Simulation summary

4H-carborundum, point defect H(i), 4H polytype, charge 0, spin 1/2, about C3v symmetry, nucleus: C with 4 Si at 1.88 to 1.91 Å and 1 H at 2.09 Å, 2.09 Å from the atom with the most spin, mean of 3 alike
functional: PBEsol on HSE06 geometries
remark: this charge is never the stable one
¹³C Fermi contact term a: 18.1 MHz
¹³C anisotropic hyperfine parameter b (A∥ = a + 2b): 4.19 MHz
N↑ − N↓ in the atom's Voronoi cell: 0.040 electrons

C (Fd-3m), As on C's site next to a vacancy of C, charge +1, spin 1, about D3d symmetry, nucleus: C with 3 C at 1.51 to 1.54 Å and 1 As at 2.02 Å, with the most spin, mean of 6 alike
functional: r2SCAN on HSE06 geometries
remark: in a test radical the isotropic part was over 25% off the all-electron value
¹³C Fermi contact term a: 30.6 MHz
¹³C anisotropic hyperfine parameter b (A∥ = a + 2b): 10.5 MHz